BiSb3STe5 in Pm
functional: SevenNet-0+D3(BJ) (machine-learned potential)
remark: without LO-TO splitting
highest zone-center phonon frequency: 173 cm-1

pseudobrookite Sc2TiO5
functional: vdW-DF3-opt1
computed band gap: 3.2 eV

AgSbF4 in P4/mmm, #123
functional: PBEsol+D4
mean electron effective mass: 0.48 m_e

rock-salt InN in Fm-3m, +6.75% shear strain between [110] and [001]
functional: GFN1-xTB (tight binding)
lowest optical phonon at the zone centre (negative if imaginary): 250.0 cm⁻¹

Ru2Pt3 in R-3m, #166, +1.6% biaxial strain in the (0001) plane
functional: DFT-LDA
density of states within about 0.2 eV of the Fermi level: 1.133 states/eV per atom

TaNi2In in Fm-3m
functional: DFT-LDA
formation energy: -0.2 eV/atom

LaAu2AgZn2 in P-3m1
functional: WC
computed band gap: 0.0 eV

calcium diazenide in I4/mmm, #139
functional: HSE
volume: 13 Å³/atom

Rb2ZnO2 in I4/mmm, #139
functional: GGA-PBEsol
remark: without LO-TO splitting
highest zone-center phonon frequency: 755 cm-1

HfTiZrSn in P4mm, #99
functional: GGA-PBEsol
remark: without LO-TO splitting
highest zone-center phonon frequency: 208 cm-1

Mo2Ru in Cmme
functional: BLYP
computed band gap: 0.0 eV

Co4PdPt3 in I4/mmm, #139
functional: r²SCAN
volume: 13 Å³/atom

Rh5Ni in P4/mmm, #123, -1% uniaxial strain along [001]
functional: PBEsol+DMFT
largest lasting moment of a d shell in the paramagnet: 0.225 μB
largest instantaneous moment of a d shell: 1.326 μB
mass enhancement of the quasiparticles: 1.346

Sr2ZnSi3 in Cm, #8, on the lattice of Sr2ZnAl3
functional: HSE03
computed band gap: 0.0 eV

BeZnSe2 in P-4m2, #115
functional: WC
computed smallest direct gap: 2.241 eV

Mg2CdZnO4 in P-4m2, #115
functional: r²SCAN
mean electron effective mass: 0.29 m_e